Computed values

Compound; Symmetry; System; Method; Result
AuInO2; R-3m; (10-10) surface, 5.7 Å film; r²SCAN; near-Fermi-level density of states (DOS, window half-width ≈ 0.2 eV) 0.624 states/eV per atom
Au; -; -; LDA (VWN); "near-Fermi-level density of states (DOS, window half-width ≈ 0.2 eV) 0.285 states/eV per atom; average electron speed at the Fermi level 13.32 10⁵ m/s"
Na2CdPb; F-43m; (110) surface, 8.0 Å film; GGA-PBE; near-Fermi-level density of states (DOS, window half-width ≈ 0.2 eV) 0.471 states/eV per atom
Cu2HgZn; Pmmm; (110) surface, 8.6 Å film; GGA-PBEsol; near-Fermi-level density of states (DOS, window half-width ≈ 0.2 eV) 0.344 states/eV per atom
TaScB2 (100); Pmn21, #31; film 9.4 angstroms in thickness; rev-vdW-DF2; near-Fermi-level density of states (DOS, window half-width ≈ 0.2 eV) 0.541 states/eV per atom
NiPtGe2 (100); Pmn21, #31; film 5.5 angstroms in thickness; GGA-PBE; near-Fermi-level density of states (DOS, window half-width ≈ 0.2 eV) 0.591 states/eV per atom
rock salt VC (001); -; film 18.8 angstroms in thickness; LDA; near-Fermi-level density of states (DOS, window half-width ≈ 0.2 eV) 0.568 states/eV per atom
VRuN; I-4m2; -; GGA-PBE; near-Fermi-level density of states (DOS, window half-width ≈ 0.2 eV) 0.837 states/eV per atom